DFT results

amorphous InGaZnO$_4$ surface at a coverage of 6.9 OH per nm², Ta atom (bonded to 5 N, and to O of the surface) of intact adsorbed Ta(NMe2)5, coverage 0.86 per nm² / r2SCAN ΔSCF on r2SCAN+rVV10 geometries (remark: its lab check passed, but had no case like this; one small patch, and a learned potential made the glass; the surface is metastable, as it has a lower form; its calibration, in a metal, may not carry over; at best metastable, as a reacted form is lower; less sure for a transition metal in a compound) / core-level Ta 4f7/2 binding energy (from the vacuum level of the adsorbate-free surface, calibrated to one measured line) 29.55 eV
interstitial-type H defect in an electrode/dielectric/electrode stack of Ru(0001) and amorphous Al$_2$O$_3$, 9.0 Å from the electrode's outer plane at interface 2, in the amorphous Al2O3, 10.5×10¹³ per cm² / r2SCAN (remark: one site in one model; includes a wider rearrangement of the stack; only one void was searched; not checked against measurements) / formation energy at the electrode's Fermi level (against H2 molecules) -0.17 eV
adsorbate-free Ge(100) with buckled Ge-Ge dimers in a p(2×2) arrangement, O atom (bonded to C, and to Ge of the surface) of intact adsorbed HCOOH, coverage 0.78 per nm² / PBEsol ΔSCF on r2SCAN+rVV10 geometries (remark: less sure, as electrons probably drifted into a level that the hole pulls down) / core-level O 1s binding energy (from the vacuum level of the adsorbate-free surface, calibrated to one measured line) 537.97 eV
diamond cubic silicon, hydrogen in an interstitial position neighboring substitutional silver, charge +1, spin 1/2, about C1 symmetry, nucleus: Si with 4 Si at 2.36 to 2.37 Å, 3.76 Å from the atom with the most spin / HSE06 / net spin on the atom (in its Voronoi cell) 0.033 electrons / net s spin on the atom (in its PAW sphere) 0.002 electrons / net p spin on the atom (in its PAW sphere) 0.013 electrons / net d spin on the atom (in its PAW sphere) 0.001 electrons
molybdenum (Im$\bar{3}$m, No. 229), randomly distributed C interstitials, 6.0 per 100 lattice sites / PBEsol / typical distance from C to the nearest C 3.74 Å / typical distance from C to the nearest Mo 1.97 Å / typical distance from Mo to the nearest Mo 2.65 Å
amorphous InGaZnO_x (In/Ga/Zn molar ratio 1/2/1), Zn atom (bonded to 5 O; 3.61 Å from the defect) at interstitial H (charge +1; as a hydroxyl; nearest metals Zn at 2.4 Å, Zn at 2.5 Å, Zn at 2.7 Å, Ga at 3.1 Å and Ga at 3.1 Å) / LAK on r2SCAN geometries (remark: such values missed their lab check; a learned potential made the glass) / quadrupole coupling C_Q of ⁶⁷Zn 13.8 MHz
SiO$_2$(101) (α-cristobalite, OSiMe3: 2.4 nm⁻², OH: 2.4 nm⁻²), O atom (in O4Ru; bonded to Ru; accepting an H bond from O; one of 2 alike) of reacted RuO4 (turned into CH3O4Ru (with CH3 from the slab, on Si)), coverage 0.61 per nm² / HSE06 ΔSCF on r2SCAN+rVV10 geometries (remark: its lab check passed, but had no case like this; one of several forms of this termination; other products may be lower; less sure, as electrons probably drifted into a level that the hole pulls down) / core-level O 1s binding energy (from the vacuum level of the adsorbate-free surface, calibrated to one measured line) 536.99 eV / core-level O 1s binding-energy shift (relative to the substrate's own line) -0.24 eV
GeH(GeH$_3$)F-H + CH3CO3H reaction (Ge–H oxidation in water, Ge cluster model), 3 further explicit waters, etchant at 1 mol/L, multistep oxidation / LC-ωPBE-D3(BJ)/SMD//B3LYP-D4 (remark: this method missed its lab check) / Gibbs energy of the reactant complex relative to the separated reactants (25 °C) 22.6 kJ/mol / Gibbs energy of the intermediate relative to the separated reactants (adduct, 25 °C) 25.2 kJ/mol / Gibbs energy of the second transition state relative to the separated reactants (Ge-O forms, H-O forms, Ge-H breaks and O-O breaks, 25 °C) 156.2 kJ/mol / Gibbs energy of the product complex relative to the separated reactants (25 °C) -362.2 kJ/mol
isolated neutral Kr–Hg atom pair, lowest electronic state found, head-on collision, by centre-of-mass energy / scalar-relativistic Hartree-Fock (remark: not checked against measurements) / distance of closest approach (at 1000 eV) 0.714 Å / distance of closest approach (at 3000 eV) 0.520 Å
Ru(0001), with a quarter layer of O in hcp hollows (2×2), surface O atom (bonded to 3 Ru, and to B of the adsorbate; 0.1 Å above the adsorbate-free surface's top heavy atom) beside intact adsorbed BF3, coverage 0.99 per nm² / r2SCAN ΔSCF on r2SCAN+rVV10 geometries (remark: its lab check passed, but had no case like this) / core-level O 1s binding energy (from the Fermi level, calibrated to one measured line) 530.74 eV
beta-Si$_3$N$_4$ (0001) (clean surface), C atom (in C2H5O; bonded to 3 H and C) of reacted EtOH (split into C2H5O (on Si) and H (on N)), coverage 0.67 per nm² / HSE06 ΔSCF on r2SCAN+rVV10 geometries (remark: its lab check passed, but had no case like this; the surface is metastable, as it has a lower form; other products may be lower) / core-level C 1s binding energy (from the vacuum level of the adsorbate-free surface, calibrated to one measured line) 289.95 eV
amorphous indium gallium zinc oxide (In:Ga:Zn = 4:2:3 in atomic ratio) with interstitial fluorine, at a site where it rests at charge -1 as a fluoride ion, with F bonded to Ga at 2.14 Å, In at 2.16 Å, Fermi level at the conduction band minimum, against ½F2 / HISS (remark: a learned potential made the glass; not checked against measurements; one site in one model) / formation energy (charge -1) -4.13 eV
atomic fluorine adsorbed on iridium (211) with fluorine preadsorbed at 5.5 atoms/nm², 1.09 nm² cell / optB88-vdW//rev-vdW-DF2 (remark: the same calculation in rev-vdW-DF2 missed its lab check on clean surfaces) / adsorption energy (negative if bound) -3.45 eV / change in adsorption energy from the clean surface (positive if weaker) 0.77 eV
GaMg$_2$ (P$\bar{6}$2c, No. 190), r2SCAN structure / r2SCAN + Boltzmann transport with a constant relaxation time (remark: this method missed its lab check on Hall coefficients for a constant mean free path) / ordinary weak-field Hall coefficient at 295 K (negative if electron-like) (field along a) 1.77 ×10⁻¹⁰ m³/C / ordinary weak-field Hall coefficient at 295 K (negative if electron-like) (field along c) 4.53 ×10⁻¹⁰ m³/C / ordinary weak-field Hall coefficient at 295 K (negative if electron-like) (averaged over directions) 2.69 ×10⁻¹⁰ m³/C
gaseous TaF3, 10 Pa in 100 Pa of N2 / unimolecular rate theory on r2SCAN-D4//PBE0-D3(BJ) (remark: the same calculation in ωB97M-V missed its lab check on main-group rates; the fastest channel needs a change of spin, so may be far slower; a ground state's spin is unsure) / log10 of an upper bound on the total one-step unimolecular decomposition rate in s⁻¹ (100 °C) -71.3 / log10 of an upper bound on the total one-step unimolecular decomposition rate in s⁻¹ (200 °C) -53.4 / log10 of an upper bound on the total one-step unimolecular decomposition rate in s⁻¹ (300 °C) -41.8 / log10 of an upper bound on the total one-step unimolecular decomposition rate in s⁻¹ (400 °C) -33.7
amorphous Ga$_2$O$_3$, O atom (bonded to 3 Ga; 3.38 Å from the defect) at an O vacancy (charge 0; the missing O was bonded to 4 Ga; nearest metals Ga at 1.5 Å, Ga at 1.8 Å, Ga at 2.3 Å, Ga at 2.3 Å and Ga at 3.4 Å) / r2SCAN (remark: such values missed their lab check; a learned potential made the glass) / quadrupole coupling C_Q of ¹⁷O 5.62 MHz / field-gradient asymmetry η 0.37